formula & space group & system & experimental value & method & remark & result \\
\hline
Fe$_{5}$Pt$_{4}$Pd (110) & P4/mmm, No. 123 & film thickness 7.6 Å & - & r2SCAN meta-GGA & - & surface formation energy 2.2 J/m² \\
TaMo$_{4}$S$_{10}$ & Cm, No. 8 & 2D sheet, 1-layer slab & - & rVV10 & - & average DOS within approximately ±0.2 eV of the Fermi level 0.264 states/eV per atom \\
VRh$_{4}$Pt$_{4}$ (110) & I4/mmm, No. 139 & film thickness 11.5 Å & - & DFT (PBEsol) & - & average DOS within approximately ±0.2 eV of the Fermi level 1.030 states/eV per atom \\
La$_{2}$AgAuGa$_{4}$ & Amm2, No. 38 & - & - & vdW-DF2 & - & average DOS within approximately ±0.4 eV of the Fermi level 0.541 states/eV per atom \\
KSmF$_{4}$ (001) & Pnma, No. 62 & film thickness 7.7 Å & - & DFT (PBEsol) & - & largest local spin magnetic moment μ$_{spin}$ 4.859 μ_B \\
Rh$_{3}$Co$_{4}$ (11$\bar{2}$0) & R$\bar{3}$m, No. 166 & film thickness 5.2 Å & - & r2SCAN meta-GGA & - & surface formation energy 2.3 J/m² \\
Ni$_{3}$InAl$_{2}$ & P4/mmm, No. 123 & - & - & DFT (PBEsol) & - & bulk modulus K 158 GPa \\
chalcopyrite MgSiAs$_{2}$ & - & Cu substituting for Mg (CuMg), site fraction 1/16 & - & HSE06 hybrid DFT & doubtful: it includes the strain energy of another functional's geometry & ΔE$_{sub}$ 1.9 eV \\
MgGaNO (100) & Pca2$_{1}$, No. 29 & film thickness 11.2 Å & - & HISS & - & ionization potential (IP) 6.1 eV \\
MgCdZnTe$_{3}$ & - & slab model of the (010) surface, roughly 9 angstroms thick, using the ordered phase's crystallographic axes, outermost tellurium atoms replaced by sulfur & - & HISS & - & CBM depth below vacuum 3.6 eV \\
Al$_{2}$Se$_{3}$ & Cmc2$_{1}$, No. 36 & - & Al2Se3 (α): density 3.91 g/cm³ & r²SCAN+D3(BJ) & - & ρ 4.236 g cm⁻³; nearest-neighbor distance averaged over all atoms 2.396 Å; lattice parameter a 3.769 Å; lattice constant b 19.61 Å; lattice parameter c 6.171 Å; average bond length from Se to its 3 closest atoms 2.487 Å \\
Mo$_{2}$N$_{3}$ (010) & Cm, No. 8 & film thickness 17.1 Å & - & optB88-vdW & doubtful & electron work function 4.5 eV \\
ScNi$_{2}$Ge$_{3}$ & Fmmm, No. 69 & - & - & DFT-LDA & - & average DOS within approximately ±0.4 eV of the Fermi level 0.515 states/eV per atom \\
InGa2AsSb2 & Cm & (010) surface, 4.3 Å film & - & HSE06 hybrid DFT & - & computed bandgap 1.8 eV \\
Ti$_{2}$ZnO (001) & Cmcm, No. 63 & film thickness 8.2 Å & - & HSE06 hybrid DFT & - & computed bandgap 0.0 eV \\
Y$_{5}$Sc$_{3}$As$_{2}$P$_{6}$ & R$\bar{3}$m, No. 166 & - & - & PET-OMAD-S (machine-learned potential) & - & bulk modulus K 89 GPa \\
AgHg$_{2}$BSe$_{4}$ (100) & I$\bar{4}$, No. 82 & film thickness 11.5 Å & - & r²SCAN+D4 & - & CBM depth below vacuum 4.9 eV \\
Ta$_{4}$MoS$_{3}$Se$_{7}$ & R3m, No. 160 & neutral S vacancy (VS) (site 3 of 3), 45 atoms/cell & - & rVV10 & - & average DOS within approximately ±0.4 eV of the Fermi level 0.541 states/eV per atom \\
Mg2Sc2Au3Zn & P-4m2 & - & - & WC & - & average DOS within approximately ±0.4 eV of the Fermi level 0.507 states/eV per atom \\
BeCd$_{3}$Te$_{4}$ (100) & I$\bar{4}$2m, No. 121 & film thickness 6.3 Å & - & HSE06 hybrid DFT & - & computed E$_{g}$ (direct) 1.190 eV \\
monoclinic ZrO$_{2}$ & - & Ni substituting for Zr (NiZr), site fraction 1/8 & - & RS-DDH & - & computed E$_{gap}$ (HOMO-LUMO) 2.741 eV \\
Mg$_{3}$Zn$_{4}$O$_{7}$ & C2/m, No. 12 & neutral Mg antisite on the Zn site (MgZn) (site 1 of 2), pure-element reservoirs, 42-atom supercell & - & MACE-MPA-0 (machine-learned potential) & - & formation energy E$_{f}$ -2.8 eV \\
HfTi3C2 & P-3m1 & neutral Hf vacancy, 36-atom cell & - & TM & - & average DOS within approximately ±0.4 eV of the Fermi level 0.803 states/eV per atom \\
In$_{6}$N$_{2}$P$_{3}$As & Cm, No. 8 & neutral In vacancy (VIn) (site 2 of 4), 36 atoms/cell & - & r²SCAN+D3(BJ)-ATM & doubtful: the moment doesn't fit the electron count, so bands are partly filled on this k-mesh & computed E$_{gap}$ (HOMO-LUMO) 0.000 eV \\
BaRhPtIn$_{2}$ (100) & P4/nmm, No. 129 & film thickness 9.3 Å & - & HISS+SOC & - & electron work function 3.5 eV \\
Rb$_{2}$CuCl$_{2}$Br$_{2}$ (001) & Cmce, No. 64 & film thickness 7.1 Å & - & DFT-LDA & - & net magnetization 0.1 μ_B/atom \\
Mg$_{3}$IrCu (100) & Cmcm, No. 63 & film thickness 6.7 Å & - & r2SCAN meta-GGA & - & computed bandgap 0.0 eV \\
Ca3N2 & P-3m1 & (10-11) surface, 17.8 Å film & bulk Ca3N2 (α, anti-bixbyite, Ia-3): band gap 1.55 eV & r2SCAN meta-GGA & - & computed E$_{g}$ (direct) 1.355 eV \\
Sc8Te & P-62m & (10-10) surface, 7.2 Å film & - & HSE06 hybrid DFT & - & average DOS within approximately ±0.2 eV of the Fermi level 0.843 states/eV per atom \\
Fe3Al & Fm-3m & Ru substituting for Al, 1 in 8 & - & DFT (PBEsol) & - & lattice parameter a 5.665 Å; mean dopant-site bond length (CN = 8) 2.439 Å; relative change in mean atomic volume 0.254 % \\
YRhPtSi$_{2}$ & P4/nmm, No. 129 & - & - & r2SCAN meta-GGA & - & average DOS within approximately ±0.4 eV of the Fermi level 0.328 states/eV per atom \\
CuAlF6 & R-3 & neutral Cu vacancy, 32-atom cell & - & DFT (PBEsol) & - & power reflection coefficient at 589 nm 26.19 %; refractive index n (λ = 589 nm) 1.511; imaginary part of the refractive index at 589 nm 1.372; refractive index n (λ = 193 nm) 1.218; imaginary part of the refractive index at 193 nm 0.007 \\